Calculated properties

Within PBEsol, a (110) film of WMoPt4 (about 8 Å thick, with Fe for the outermost Mo) is found to have a mean nearest-neighbour distance of 2.626 Å, a geometric thickness (center to center of the outermost atoms) of 5.735 Å and a minimum distance d_min from a substitution site to any atom in the rest of the slab of 2.596 Å.
the tetragonal SrRh2SiAs(100) surface (space group I4mm, tetragonal) (4.1 Å thick) was studied in MS-B86bl (remark: doubtful), where its N(E) within ~0.2 eV of EF equals 0.500 states/eV per atom.
Palladium-site nickel (4-fold site) in trigonal palladium silicide (space group P31m, trigonal) (sublattice concentration 1/18) was studied in HSE06, where its N(E) within ~0.4 eV of EF equals 0.176 states/eV per atom.
Oxygen-site fluorine (next to 3 Bi) in triclinic MgBi4O8 (space group P-1, triclinic) (dopant: F, 6.25%) was studied in CAM-B3LYP (remark: doubtful: the run may have ended in a false, metastable or unconverged electronic or spin state), where its calculated widest band gap in the vicinity of the Fermi level equals 0.845 eV, its calculated E_LUMO − E_HOMO equals 0.000 eV, its cell spin magnetic moment equals 0.250 μ_B and its largest local magnetic moment (spin contribution) equals 0.054 μ_B.